DFT results

1. Cd3Zn2Se3STe (Cm, monoclinic), -1% uniaxial strain parallel to [010]: CHGNet 0.3.0+D3(BJ) (machine-learned potential) min. optical phonon freq. at Γ (imag. as negative) 19.95 cm^-1
2. W2SO5 (P4mm, tetragonal), under biaxial strain of +1.5% in the (110) plane, other dimensions fixed: hybrid DFT (HSE06) (remark: doubtful: two programs disagree under PBEsol) min. optical phonon freq. at Γ (imag. as negative) -135.1 cm^-1
3. Ge2N2O (Cmc21, orthorhombic): DFT (r2SCAN) min. optical phonon freq. at Γ (imag. as negative) 143.9 cm^-1, average high-frequency dielectric constant 3.834, n_avg (long-wavelength limit, mean over directions) 1.958 [measured: Ge2N2O (phase not stated): refractive index 1.8 (film, GeO2 layer nitrided by long ammonia anneal)]
4. ordered Sn0.25Si0.75 (Pmmn, orthorhombic), biaxially strained by -1.5% in the (010) plane: PET-OMat-S (machine-learned potential) min. optical phonon freq. at Γ (imag. as negative) 72.18 cm^-1
5. WRu2Zn (Fm-3m), at 2.5 GPa: PET-OMat-S (machine-learned potential) min. optical phonon freq. at Γ (imag. as negative) 131.8 cm^-1
6. TiSi2C3 (P63mc): SOGGA11 min. optical phonon freq. at Γ (imag. as negative) 17.75 cm^-1, average high-frequency dielectric constant 11.18, n_avg (long-wavelength limit, mean over directions) 3.344
7. Ba2AgAuO4 (C2/m): PET-OMAD-S (machine-learned potential) min. optical phonon freq. at Γ (imag. as negative) 31.09 cm^-1
8. Cu2CdTiS2Se2 (Fmm2, orthorhombic): DFT-PBEsol min. optical phonon freq. at Γ (imag. as negative) 49.41 cm^-1